an initially adsorbate-free β-Si$_{3}$N$_{4}$(0001) surface in a rearranged configuration, carrying adsorbed Cl at 12.0/nm² (1.50 nm² cell) was studied in r2SCAN+rVV10 (remark: a rebuilt layer, which a real surface needn't reach), where its mean Bader charge before the modification (surface Si bonded to 1 Cl of the added atoms) equals 3.18 e, its mean Bader charge after the modification (surface Si bonded to 1 Cl of the added atoms) equals 3.15 e, its mean length of the intact back bonds to N before the modification (surface Si bonded to 1 Cl of the added atoms) equals 1.774 Å and its mean length of the intact back bonds to N after the modification (surface Si bonded to 1 Cl of the added atoms) equals 1.732 Å.

GeO$_{2}$(110) (rutile, initially clean) + 8.4 HF(ads) per nm² (1.07 nm² cell) was studied in r2SCAN+rVV10 (remark: sensitive to the slab's thickness), where its mean Bader charge before the modification (surface Ge bonded to 1 F of the added atoms) equals 2.53 e, its mean Bader charge after the modification (surface Ge bonded to 1 F of the added atoms) equals 2.64 e, its mean length of the intact back bonds to O before the modification (surface Ge bonded to 1 F of the added atoms) equals 1.852 Å and its mean length of the intact back bonds to O after the modification (surface Ge bonded to 1 F of the added atoms) equals 1.894 Å.

tungsten (110) surface, bare before adsorption, with 14.2 × 10¹⁴ Br atoms/cm² adsorbed (0.85 nm² cell) was studied in r2SCAN+rVV10 (remark: a rebuilt layer, which a real surface needn't reach), where its mean Bader charge before the modification (lifted surface W bonded to 5 Br of the added atoms) equals -0.07 e and its mean Bader charge after the modification (lifted surface W bonded to 5 Br of the added atoms) equals 1.65 e.

Within r2SCAN+rVV10, GaN(10-10), with one OH on each top Ga and one H on each top N, after adsorbing 6.1 HCl per nm² (0.99 nm² cell) (remark: a rebuilt layer, which a real surface needn't reach) is found to have a mean Bader charge before the modification (lifted surface Ga bonded to 2 Cl of the added atoms) of 1.75 e and a mean Bader charge after the modification (lifted surface Ga bonded to 2 Cl of the added atoms) of 1.82 e.

Within r2SCAN+rVV10, initially bare CoSi2(111), ending in a Si-Co-Si trilayer, after adsorbing 8.2 S per nm² (1.10 nm² cell) (remark: a rebuilt layer, which a real surface needn't reach) is found to have a mean Bader charge before the modification (surface Si bonded to 1 S of the added atoms) of 0.41 e, a mean Bader charge after the modification (surface Si bonded to 1 S of the added atoms) of 0.92 e, a mean length of the intact back bonds to Co before the modification (surface Si bonded to 1 S of the added atoms) of 2.264 Å and a mean length of the intact back bonds to Co after the modification (surface Si bonded to 1 S of the added atoms) of 2.319 Å.

Within r2SCAN+rVV10, fluorinated anatase TiO2(101), with 5.2 terminal F and 5.2 bridging F per nm², after adsorbing 5.2 HF per nm² (1.16 nm² cell) (remark: a rebuilt layer, which a real surface needn't reach) is found to have a mean Bader charge before the modification (surface O bonded to 1 H of the added atoms) of -1.18 e, a mean Bader charge after the modification (surface O bonded to 1 H of the added atoms) of -1.24 e, a mean length of the intact back bonds to Ti before the modification (surface O bonded to 1 H of the added atoms) of 1.987 Å and a mean length of the intact back bonds to Ti after the modification (surface O bonded to 1 H of the added atoms) of 1.992 Å.

rhodium (111) surface, bare before adsorption, with 1.3 × 10¹⁴ N atoms/cm² adsorbed (0.75 nm² cell) was studied in r2SCAN+rVV10 (remark: its electronic state is in doubt; r2SCAN+rVV10's magnetism here may be an artefact), where its mean Bader charge before the modification (surface Rh bonded to 1 N of the added atoms) equals -0.05 e, its mean Bader charge after the modification (surface Rh bonded to 1 N of the added atoms) equals 0.21 e, its mean length of the intact back bonds to Rh before the modification (surface Rh bonded to 1 N of the added atoms) equals 2.668 Å and its mean length of the intact back bonds to Rh after the modification (surface Rh bonded to 1 N of the added atoms) equals 2.715 Å.

Within r2SCAN+rVV10, Cl adsorbed on clean In$_{0.5}$Ga$_{0.5}$As(110), coverage 11.0 nm⁻² (1.46 nm² cell) (remark: a rebuilt layer, which a real surface needn't reach; the alloy is an ordered stand-in) is found to have a mean Bader charge before the modification (lifted surface In bonded to 5 Cl of the added atoms) of 0.74 e and a mean Bader charge after the modification (lifted surface In bonded to 5 Cl of the added atoms) of 1.70 e.

Ge(110), with one H on each top Ge atom, after replacing 2.2 H per nm² by Br (1.36 nm² cell) was studied in r2SCAN+rVV10, where its mean Bader charge before the modification (surface Ge bonded to 1 Br of the added atoms) equals 0.31 e, its mean Bader charge after the modification (surface Ge bonded to 1 Br of the added atoms) equals 0.36 e, its mean length of the intact back bonds to Ge before the modification (surface Ge bonded to 1 Br of the added atoms) equals 2.433 Å and its mean length of the intact back bonds to Ge after the modification (surface Ge bonded to 1 Br of the added atoms) equals 2.436 Å.